First-principles data

Task: estimate the HSE result for the vacancy-gallium pair (V_O–Ga_Zr) in monoclinic zirconia (charge 0, spin 1/2, on the O site with 3 Zr at a mean 2.09 Å, about C1 symmetry, nucleus: Zr with 6 O at 2.04 to 2.26 Å, with the most spin) (remark: hardly checked against measurements for such a metal; this charge is never the stable one; much of the isotropic part may be the PAW potential's error; the isotropic part is numerically unsure by about 3 MHz; the orbital term is left out, and may be large; the isotropic part lacks core polarization).
Answer: smallest-magnitude principal value of the ⁹¹Zr hyperfine tensor -56.9 MHz, ⁹¹Zr principal hyperfine coupling constant of intermediate magnitude -67.2 MHz and ⁹¹Zr hyperfine interaction tensor eigenvalue of greatest magnitude -102 MHz

Task: estimate the HSE result for the tungsten-lanthanum pair (W_Hf–La_Zr) in HZO (HfZrO4) in Pc (polar orthorhombic phase, Hf and Zr in alternate (001) planes, charge 0, spin 1/2, about C1 symmetry, nucleus: Zr with 7 O at 2.03 to 2.26 Å, 3.46 Å from the atom with the most spin) (remark: hardly checked against measurements for such a metal; the isotropic part is numerically unsure by about 3 MHz; the isotropic part lacks core polarization).
Answer: smallest-magnitude principal value of the ⁹¹Zr hyperfine tensor -7.25 MHz, ⁹¹Zr principal hyperfine coupling constant of intermediate magnitude -8.06 MHz and ⁹¹Zr hyperfine interaction tensor eigenvalue of greatest magnitude -9.65 MHz